DFT results

crystal	symmetry	functional	polycrystalline shear wave velocity [km s⁻¹]	elastic-constant Debye temperature T_D [K]
Be1 Cd1 Se2	No. 8	r²SCAN	2.342	276.6
CrMo2Ir6Zn3	Cmmm	MACE-MPA-0 (machine-learned potential)	2.757	378.1
Be1 Cd2 S3 Se1 Zn1	No. 6	PET-OMAD-S (machine-learned potential)	2.365	285.5
Ge9 Si5	No. 160	GGA-PBEsol	3.552	419.2